DFT results

the Zr-Pt-Al compound ZrPtAl5 in P4/mmm was studied in r²SCAN, where its unscreened Drude ħω_p equals 4.90 eV, its smallest principal value of unscreened ħω_p equals 3.45 eV, its energy of the lowest-lying plasmon equals 16.91 eV, its fraction of incident sunlight absorbed by an opaque specimen equals 42 %, its daylight transmission at 10 nm thickness equals 27 % and its width of the photon-energy range with hyperbolic dispersion equals 0.00 eV.

Within r²SCAN, DyNbO4 in I41/a (remark: 4f levels left out) is found to have a band gap pressure coefficient of 0.3 meV/GPa, a theoretical bandgap volume deformation potential α_V of -0.04 eV, a theoretical direct band gap deformation potential ∂E_g,dir/∂ln V of -0.92 eV and a K of 144 GPa.

niobium chromium manganese boride (Nb2CrMn5B2) in P4/mbm was studied in r²SCAN, where its J_s equals 0.58 T and its spin polarization at E_F equals -10 %.

YTiAu6 in Pmm2 was studied in r²SCAN, where its Fermi-level DOS including spin-orbit effects equals 0.41 per eV per atom.

SrAu6InSb2 in Cmcm was studied in r²SCAN, where its 5s orbital population per Sb atom (occupied states) equals 1.8, its band center ε_5s − E_F of occupied Sb states equals -9.65 eV, its 5p orbital population per Sb atom (occupied states) equals 3.7 and its band center ε_5p − E_F of occupied Sb states equals -3.37 eV.

Within r²SCAN, Cr2IrAl2B2 in Cmmm is found to have a L* (CIELAB colour) of 74, an a* value of 1, a b* of -3 and a C* value in CIELAB color space of 3.

Within r²SCAN, HfTaSi2As2 in P4mm is found to have a Fermi-level DOS including spin-orbit effects of 0.23 per eV per atom.

C10H12S3 in C2/m was studied in r²SCAN+rVV10, where its ΔE_hull equals 96 meV/atom, its cohesive energy of the solid equals 4.63 eV per atom and its mass density equals 1.51 g cm⁻³.

strontium nickel phosphide (Sr2Ni7P4) in Pmn21 was studied in r²SCAN, where its N_4d(E_F) of Sr in states/(eV·Sr atom) equals 0.33, its N_3d(E_F) of Ni in states/(eV·Ni atom) equals 0.68 and its N_3p(E_F) of P in states/(eV·P atom) equals 0.40.

potassium neptunium plutonium sulfide (K4NpPu3S8) in R-3m was studied in r²SCAN+rVV10, where its Np magnetic moment equals 3.64 μ_B and its Pu magnetic moment equals 4.77 μ_B.

Within r²SCAN, the Sr-La-Pd compound Sr2LaPd2 in P4/mbm is found to have a small-sphere absorption in water over the 400–700 nm range of 22 μm²/μm³ and a small-sphere absorption in water over the 700–1350 nm range of 6.6 μm²/μm³.

Cs8AuI4Cl3 in R-3m was studied in r²SCAN+rVV10, where its EFG V_zz (Cl) equals -0.48 ×10²¹ V/m², its asymmetry parameter η of the Cl EFG tensor equals 0.37, its magnitude of the Cl quadrupole coupling constant equals 0.946 MHz and its max. NQR freq. (Cl) equals 0.484 MHz.